{"formula": "adsorbed POF₃ on Ir(111)", "xc": "optB88-vdW//rev-vdW-DF2", "remark": "the same calculation in rev-vdW-DF2 missed its lab check", "energy of adsorption (negative = exothermic) [eV]": -0.43, "reaction energy of formation from gaseous H₂O, PH₃, HF and H₂ [eV]": -2.34}